DFT results

Crystal; System; Theory; Remark; Result
bare tungsten(110); "HfCl4 adsorbed on a full inhibitor layer of 1,2-ethanedithiol (bound by ethanedithiol → C2H4* + 2 S* + H2; 2.0 per nm²), 1.48 nm² supercell, gas pressure 10 Pa"; transition-state theory on rev-vdW-DF2//r2SCAN+rVV10; "not checked against measurements; the inhibitors move aside, over an unknown barrier; with estimated vibrations"; base-10 logarithm of the equilibrium fractional coverage of the intact adsorbate at 250 °C, without reactions -5.9
(0001) surface of wurtzite CoO bearing 5.7 bridging OH groups per square nanometre, representing cobalt native oxide; (dimethylamino)trimethylsilane adsorbed, 1.40 nm² supercell, gas pressure 10 Pa; transition-state theory on rev-vdW-DF2//r2SCAN+rVV10; "not checked against measurements; this method nearly closes the oxide's gap"; base-10 logarithm of the equilibrium fractional coverage of the intact adsorbate at 250 °C, without reactions -7.7
amorphous SiO2 with 4.1 OH/nm²; "bis(cyclopentadienyl)dimethylhafnium adsorbed on a full inhibitor layer of trimethoxy(propyl)silane (bound by Si(nPr)(OMe)3 + H* → SiC5H13O2* + CH4O; 2.8 per nm²), 1.45 nm² supercell, gas pressure 10 Pa"; transition-state theory on optB88-vdW//r2SCAN+rVV10; "not checked against measurements; one patch of a glass that a learned potential made; the slab has a lower form; with estimated vibrations"; base-10 logarithm of the equilibrium fractional coverage of the intact adsorbate at 250 °C, without reactions -6.8
amorphous Al2O3 with 7.2 OH per nm²; HCOOH adsorbed, 1.11 nm² cell, gas at 10 Pa; transition-state theory on HSE06-D3(BJ)//r2SCAN+rVV10; "not checked against measurements; includes a surface proton's move; one patch of a glass that a learned potential made; the slab has a lower form"; base-10 logarithm of the equilibrium fractional coverage of the intact adsorbate at 250 °C, without reactions -1.5
bare molybdenum(110); "MoCl5 adsorbed on a full inhibitor layer of pyrrole (bound by pyrrole → C4H4N* + ½ H2; 4.6 per nm²), 1.54 nm² supercell, gas pressure 10 Pa"; transition-state theory on optB88-vdW//r2SCAN+rVV10; "not checked against measurements; each molecule is taken to wait as the bound ion; the adsorbed precursor is ionized, so this holds only at about one per cell; with estimated vibrations"; base-10 logarithm of the equilibrium fractional coverage of the intact adsorbate at 400 °C, without reactions 0.0
bare ruthenium(0001); ethanol adsorbed, 1.01 nm² supercell, gas pressure 10 Pa; transition-state theory on optB88-vdW//r2SCAN+rVV10; not checked against measurements; base-10 logarithm of the equilibrium fractional coverage of the intact adsorbate at 250 °C, without reactions -4.4
2×1-reconstructed Si(100) with both atoms of each dimer terminated by one H apiece; bis(2,4-dimethylpentadienyl)ruthenium adsorbed, 1.18 nm² supercell, gas pressure 10 Pa; transition-state theory on r2SCAN+rVV10; "not checked against measurements; crowded by its periodic images"; base-10 logarithm of the equilibrium fractional coverage of the intact adsorbate at 250 °C, without reactions -8.8
amorphous Si3N4 with 4.3 NH2 and 4.3 NH per nm²; "TiCl4 adsorbed on a full inhibitor layer of acetic acid (bound by AcOH + NH2* → C2H3O2* + NH3; 4.3 per nm²), 1.16 nm² cell, gas at 10 Pa"; transition-state theory on r2SCAN+rVV10; "not checked against measurements; one patch of a glass that a learned potential made; the slab has a lower form; with estimated vibrations"; base-10 logarithm of the equilibrium fractional coverage of the intact adsorbate at 250 °C, without reactions -2.7
clean C54-TiSi2(001); "tricarbonyl(trimethylenemethane)ruthenium adsorbed on a full inhibitor layer of trimethoxy(propyl)silane (bound by Si(nPr)(OMe)3 → SiC5H13O2* + CH3O*; 1.3 per nm²), 1.57 nm² supercell, gas pressure 10 Pa"; transition-state theory on rev-vdW-DF2//r2SCAN+rVV10; "not checked against measurements; the slab has a lower form; with estimated vibrations"; base-10 logarithm of the equilibrium fractional coverage of the intact adsorbate at 250 °C, without reactions -9.7
AlN(0001), with NH2 on three in four of the top Al atoms and NH3 on the rest; butylphosphonic acid adsorbed, 1.00 nm² cell, gas at 10 Pa; transition-state theory on HSE06-D3(BJ)//r2SCAN+rVV10; "not checked against measurements; the polar slab has an unscreened field"; base-10 logarithm of the equilibrium fractional coverage of the intact adsorbate at 250 °C, without reactions -6.1
amorphous HfO2 with 6.7 OH per nm²; hexamethyldisilazane adsorbed, 1.19 nm² cell, gas at 10 Pa; transition-state theory on HSE06-D3(BJ)//r2SCAN+rVV10; "not checked against measurements; one patch of a glass that a learned potential made"; base-10 logarithm of the equilibrium fractional coverage of the intact adsorbate at 250 °C, without reactions -2.9
2×1 reconstruction of the Si0.5Ge0.5 (100) surface terminated with one chlorine per dimerized atom; methylsilane adsorbed, 1.22 nm² supercell, gas pressure 10 Pa; transition-state theory on r2SCAN+rVV10; "not checked against measurements; one random arrangement of the alloy"; base-10 logarithm of the equilibrium fractional coverage of the intact adsorbate at 250 °C, without reactions -9.0
bare TiN(100); "bis(cyclopentadienyl)ruthenium adsorbed on a full inhibitor layer of butanal (bound by butanal → C4H7O* + ½ H2; 5.6 per nm²), less one molecule per cell,, 1.78 nm² cell, gas at 10 Pa"; transition-state theory on r2SCAN+rVV10; "not checked against measurements; with estimated vibrations"; base-10 logarithm of the equilibrium fractional coverage of the intact adsorbate at 250 °C, without reactions -7.0
bare copper(111); "MoCl5 adsorbed on a full inhibitor layer of acetic acid (bound by AcOH → C2H3O2* + ½ H2; 6.7 per nm²), less one molecule per cell,, 1.48 nm² supercell, gas pressure 10 Pa"; transition-state theory on r2SCAN+rVV10; "not checked against measurements; it binds more strongly between the inhibitors; the adsorbed precursor is ionized, so this holds only at about one per cell; with estimated vibrations"; base-10 logarithm of the equilibrium fractional coverage of the intact adsorbate at 400 °C, without reactions -2.3
Cu2O(100) with 5.6 bridging OH/nm² (model of native copper oxide); "tricarbonyl(trimethylenemethane)ruthenium adsorbed on a full inhibitor layer of bis(dimethylamino)dimethylsilane (bound by SiMe2(NMe2)2 + H* → SiC4H12N* + C2H7N; 1.4 per nm²), less one molecule per cell,, 1.43 nm² supercell, gas pressure 10 Pa"; transition-state theory on r2SCAN+rVV10; "not checked against measurements; with estimated vibrations"; base-10 logarithm of the equilibrium fractional coverage of the intact adsorbate at 250 °C, without reactions -7.0
hydroxylated monoclinic ZrO2(-111), with 4.5 bridging OH per nm²; "tricarbonyl(trimethylenemethane)ruthenium adsorbed on a full inhibitor layer of trimethoxy(propyl)silane (bound by Si(nPr)(OMe)3 + H* → SiC5H13O2* + CH4O; 2.3 per nm²), 1.33 nm² cell, gas at 10 Pa"; transition-state theory on ωB97M-V//r2SCAN+rVV10; "not checked against measurements; with estimated vibrations"; base-10 logarithm of the equilibrium fractional coverage of the intact adsorbate at 250 °C, without reactions -9.1
amorphous MoO3, OH coverage 4.1 nm⁻² (native MoOx model); HfCl4 adsorbed, 1.46 nm² supercell, gas pressure 10 Pa; transition-state theory on r2SCAN+rVV10; "not checked against measurements; one patch of a glass that a learned potential made"; base-10 logarithm of the equilibrium fractional coverage of the intact adsorbate at 250 °C, without reactions -3.3
amorphous TiO2 with 4.1 OH/nm²; "HfCl4 adsorbed on a full inhibitor layer of trimethoxy(propyl)silane (bound by Si(nPr)(OMe)3 + H* → SiC5H13O2* + CH4O; 2.0 per nm²), 1.46 nm² supercell, gas pressure 10 Pa"; transition-state theory on rev-vdW-DF2//r2SCAN+rVV10; "not checked against measurements; it binds more strongly between the inhibitors; one patch of a glass that a learned potential made; with estimated vibrations"; base-10 logarithm of the equilibrium fractional coverage of the intact adsorbate at 250 °C, without reactions -3.3
bare platinum(111); (dimethylamino)trimethylsilane adsorbed, 1.07 nm² supercell, gas pressure 10 Pa; transition-state theory on rev-vdW-DF2//r2SCAN+rVV10; "this method missed its lab check on desorption; its electronic state is in doubt"; base-10 logarithm of the equilibrium fractional coverage of the intact adsorbate at 250 °C, without reactions -3.4